DFT results

Compound & Space group & Case & Theory & Remark & Result \\
\hline
foordite (SnNb$_2$O$_6$) & - & -2.4% uniaxial strain parallel to [100] & r2SCAN & without LO-TO splitting & highest Γ-point phonon frequency 893 1/cm \\
La-Sc-In compound LaSc$_2$In & P4/mmm & - & PBEsol & without LO-TO splitting & highest Γ-point phonon frequency 193 1/cm \\
Hg3Mn3Se4Te2 & P3m1 & - & HSE06 & not the ground state & magnetization M 1.25 Bohr magnetons per atom \\
ordered Na$_{1.25}$Li$_{0.75}$O & P$\bar{4}$3m & - & PBEsol & - & ρ$_{calc}$ 2.275 g cm⁻³; average nearest-neighbor distance 2.259 Å; a 5.263 Å; average distance between Li and its 4 nearest neighbours 2.259 Å; average distance between Na and its 4 nearest neighbours 2.292 Å \\